Simulation summary

DFT (r2SCAN) gives the (100) surface of K2CuVS4 [Fddd] (4.0 Å film) a surface energy per unit area of 0.90 J/m².

HLE16 gives Rb2Na4AsP [Pmm2] (remark: doubtful) a mean electronic dielectric constant ε_∞ of 5.141 and an isotropically averaged refractive index n(λ → ∞) of 2.267.

HSE06+D3(BJ) gives Hᵢ[0] in monoclinic CaOBr [C2/m] (simulation box of 24 atoms) a computed width of the largest electronic gap close to E_F of 4.836 eV, a computed highest occupied to lowest unoccupied eigenvalue gap of 0.000 eV, a net spin magnetic moment per cell of 1 Bohr magnetons and a largest local magnetic moment (spin contribution) of 0.149 Bohr magnetons.

DFT (r2SCAN) gives Ga substituting for Al in Ti8Al2CN5 [P-3m1] (16.7% Ga) a lattice parameter a of 2.992 Å, a lattice parameter c of 23.38 Å, an average distance from the dopant site to its 12 nearest neighbors of 2.897 Å and a change in average atomic volume of -0.152 %.

DFT (r2SCAN) gives V(Si)[0] in tetragonal Ta₃Si₂ [P4/mbm] (simulation box of 30 atoms) an average DOS within approximately ±0.4 eV of the Fermi level of 0.421 states/eV per atom.

HISS gives triclinic Se₂F [P1] a computed width of the largest electronic gap close to E_F of 2.258 eV and a computed highest occupied to lowest unoccupied eigenvalue gap of 2.258 eV.

hybrid DFT (HSE06) gives the (100) surface of LaS2 [Pnma] (12.1 Å film) a computed minimum direct band gap of 1.868 eV.

hybrid DFT (HSE06) predicts that Hᵢ[0] in triclinic SnPbSTe [P1̄] (32-atom host supercell, chemical potentials taken from the elemental phases) (remark: doubtful: it includes the strain energy of another functional's geometry) has an E_f of 1.20 eV.

hybrid DFT (HSE06) gives Bi substituting for Al in chalcopyrite CuAlSe2 [I-42d] (1 in 8) a computed width of the largest electronic gap close to E_F of 1.862 eV and a computed highest occupied to lowest unoccupied eigenvalue gap of 1.862 eV. When undoped CuAlSe2 (chalcopyrite, I-42d) is measured, the band gap is 2.7 eV (direct).

r²SCAN+D4 predicts that tetragonal antiperovskite Li₂HOCl has a computed width of the largest electronic gap close to E_F of 6.100 eV and a computed highest occupied to lowest unoccupied eigenvalue gap of 6.100 eV.

LDA+U predicts that Gd2Pd6In [P-3m1] has a total magnetic moment per atom of 1.59 Bohr magnetons per atom.

DFT (r2SCAN) predicts that rhombohedral AgPt₂Mg₄ [R3̄m] has an atomic volume of 18.0 Å³ per atom.

HSE06+D3 gives monoclinic SnZrSe₄ [P2₁/m] an average interlayer distance d of 6.364 Å.

hybrid DFT (HSE06) predicts that Pb(As) in tetragonal Rh₂SrAs₂ [I4/mmm] (substitution level 1/10) has an average DOS within approximately ±0.4 eV of the Fermi level of 0.401 states/eV per atom.

DFT (r2SCAN) gives hexagonal BaO [P6₃/mmc] a computed E_gap of 2.53 eV. When BaO (cubic, Fm-3m) is measured, the band gap is 3.8 eV (300 K).

DFT (PBEsol) predicts that a (001) thin film of La₅Mg₆Sr (~8 Å slab cut parallel to the {110} planes of the cubic parent structure) (remark: doubtful) has an average DOS within approximately ±0.2 eV of the Fermi level of 1.356 states/eV per atom.